Within CCSD(T)//PBE0-D3(BJ), the gas-phase reaction AlI3 → AlI2 + I (remark: not checked against measurements) is found to have a reaction enthalpy at 298 K of 323.6 kJ/mol. the gas-phase reaction SeHF → Se + HF was studied in r2SCAN-D4//PBE0-D3(BJ) (remark: not checked against measurements), where its reaction enthalpy at 298 K equals 82.0 kJ/mol. Within r2SCAN-D4//PBE0-D3(BJ), the gas-phase reaction Te(NMe2)2 + H2O → Te(NMe2)(OH) + HNMe2 (remark: not checked against measurements) is found to have a reaction enthalpy at 298 K of 2.5 kJ/mol. the gas-phase reaction Hf(CH3)2Cp2 + cyclo[NHSiH2NHSiH2] → Hf(NHSiH2NHSiH2(cyclo[CHCHCHCHCH]))(CH3)2Cp (second reactant: a molecular model of a silazane ring of two Si; surface modeled: silicon nitride) was studied in PBE0-D3(BJ)//ωB97X-D3(BJ) (remark: not checked against measurements; the new group bends back onto the metal, which a surface may not allow; a structure keeps a stray imaginary mode), where its reaction enthalpy at 298 K equals 3.3 kJ/mol. Within ωB97M-V//ωB97X-D3(BJ), the homogeneous gas-phase protolytic reaction between HfCl₄ and HI producing HfCl₃I and HCl (remark: this method missed its lab check on transition metals' reaction enthalpies) is found to have a reaction enthalpy at 298 K of 18.6 kJ/mol, a Gibbs energy of reaction at 100 °C and 1 bar of 16.1 kJ/mol, a Gibbs energy of reaction at 200 °C and 1 bar of 15.7 kJ/mol, a Gibbs energy of reaction at 300 °C and 1 bar of 15.4 kJ/mol and a Gibbs energy of reaction at 400 °C and 1 bar of 15.1 kJ/mol. the gas-phase reaction YH3 + H2O → YH2(OH) + H2 was studied in ωB97M(2)//PBE0-D3(BJ) (remark: not checked against measurements), where its reaction enthalpy at 298 K equals -192.4 kJ/mol. Within r2SCAN-D4//PBE0-D3(BJ), the gas-phase reaction cyclo[C(CHCH2)CHCHCHCHCH] → cyclo[C(CCH)CHCHCHCHCH] + H2 (remark: not checked against measurements) is found to have a reaction enthalpy at 298 K of 182.1 kJ/mol. the homogeneous gas reaction Al(CH₃)₂Cl + SiH₃ → Al(CH₃)₂ + SiH₃Cl (abstraction route) was studied in PW6B95-D3(BJ)//ωB97X-D3(BJ), where its reaction enthalpy at 298 K equals 55.6 kJ/mol. Within PW6B95-D3(BJ)//ωB97X-D3(BJ), the gas-phase reaction Hf(N(CH3)2)3Cp + SiH3NHSiH3 → Hf(N(SiH3)2)(N(CH3)2)3 + CpH (second reactant: a molecular model of an imide bridge; surface modeled: silicon nitride) (remark: not checked against measurements) is found to have a reaction enthalpy at 298 K of 53.4 kJ/mol. the gas-phase reaction MoOCl4 + NH3 → MoOCl3(NH2) + HCl was studied in PBE0-D3(BJ) (remark: not checked against measurements), where its reaction enthalpy at 298 K equals 25.9 kJ/mol and its reaction entropy at 298 K and 1 bar equals 16 J/(mol K). Within PBE0-D3(BJ)//ωB97X-D3(BJ), the gas-phase reaction HN(CH3)2 + Si(OCH3)(OSiH3)3 → CH3OH + Si(OSiH3)3(N(CH3)2) (second reactant: a molecular model of a methoxy group; surface modeled: silica) (remark: not checked against measurements) is found to have a reaction enthalpy at 298 K of 40.4 kJ/mol. Within PBE0-D3(BJ), the gas-phase reaction InMe2(OiPr) + H2O → InMe2(OH) + iPrOH (remark: not checked against measurements) is found to have a reaction enthalpy at 298 K of 2.0 kJ/mol and a reaction entropy at 298 K and 1 bar of 25 J/(mol K). Within ωB97M-V//ωB97X-D3(BJ), the gas-phase reaction Al(CH3CH(CH3)O)(CH3)2 + SiH3NHSiH3 → Al(CH3CH(CH3)O)(N(SiH3)2)(CH3) + CH4 (second reactant: a molecular model of an imide bridge; surface modeled: silicon nitride) (remark: not checked against measurements) is found to have a reaction enthalpy at 298 K of -110.3 kJ/mol, a Gibbs energy of reaction at 100 °C and 1 bar of -89.2 kJ/mol, a Gibbs energy of reaction at 200 °C and 1 bar of -83.7 kJ/mol, a Gibbs energy of reaction at 300 °C and 1 bar of -78.1 kJ/mol and a Gibbs energy of reaction at 400 °C and 1 bar of -72.6 kJ/mol. the gas-phase reaction Bi(NEt2)3 → Bi(NHEt)(NEt2)2 + C2H4 was studied in ωB97M(2)//PBE0-D3(BJ) (remark: not checked against measurements), where its reaction enthalpy at 298 K equals 77.6 kJ/mol. the gas-phase reaction Al(CH3CH2CH2CH2)(CH3)2 → AlH(CH3)2 + CH3CH2CHCH2 was studied in r2SCAN+rVV10//PBE0-D3(BJ) (remark: the same calculation in ωB97M-V missed its lab check), where its reaction enthalpy at 298 K equals 123.0 kJ/mol. Within RPBE//PBE0-D3(BJ), the gas-phase reaction WOI4 → WI4 + O (remark: not checked against measurements) is found to have a reaction enthalpy at 298 K of 569.7 kJ/mol. the gas-phase reaction SnMe3(NEtMe) → SnHMe3 + MeN=CHMe was studied in ωB97M(2)//PBE0-D3(BJ) (remark: not checked against measurements), where its reaction enthalpy at 298 K equals 73.6 kJ/mol. Within PBE0-D3(BJ)//ωB97X-D3(BJ), the gas-phase reaction Ru(EtCp)(dmpd) + Si(OH)4 → Ru(OSi(OH)3)(EtCp) + Hdmpd (second reactant: a molecular model of a silanol, in a model with no Si-H; surface modeled: silica; Hdmpd: 2,4-dimethyl-1,3-pentadiene, dmpd: 2,4-dimethylpentadienyl) (remark: not checked against measurements; the new group bends back onto the metal, which a surface may not allow) is found to have a reaction enthalpy at 298 K of 154.5 kJ/mol. Within PBE0-D3(BJ), the gas-phase reaction GaH2(NEtMe) → GaH + HNEtMe (remark: not checked against measurements) is found to have a reaction enthalpy at 298 K of 115.1 kJ/mol and a reaction entropy at 298 K and 1 bar of 144 J/(mol K). Within ωB97M(2)//PBE0-D3(BJ), the gas-phase reaction SeH(OMe) → Se + MeOH (remark: not checked against measurements) is found to have a reaction enthalpy at 298 K of 98.1 kJ/mol. Within ωB97M-V//PBE0-D3(BJ), the gas-phase reaction CH3CHNH → CH2CHNH + H (remark: not checked against measurements) is found to have a reaction enthalpy at 298 K of 382.8 kJ/mol. Within PBE0-D3(BJ), the gas-phase reaction vtms → SiH(CH3)3 + C2H2 (vtms: vinyltrimethylsilane, SiC5H12) (remark: not checked against measurements) is found to have a reaction enthalpy at 298 K of 200.8 kJ/mol and a reaction entropy at 298 K and 1 bar of 137 J/(mol K). the homogeneous gas reaction RhH(CO)₄ + OH → Rh(CO)₄ + H₂O (abstraction route) was studied in ωB97M-V//ωB97X-D3(BJ) (remark: this method missed its lab check on transition metals' reaction enthalpies), where its reaction enthalpy at 298 K equals -201.6 kJ/mol, its Gibbs energy of reaction at 100 °C and 1 bar equals -205.5 kJ/mol, its Gibbs energy of reaction at 200 °C and 1 bar equals -206.4 kJ/mol, its Gibbs energy of reaction at 300 °C and 1 bar equals -207.0 kJ/mol and its Gibbs energy of reaction at 400 °C and 1 bar equals -207.6 kJ/mol. the gas-phase reaction In(OMe)3 + HF → InF(OMe)2 + MeOH was studied in CCSD(T)//PBE0-D3(BJ) (remark: not checked against measurements), where its reaction enthalpy at 298 K equals -29.6 kJ/mol.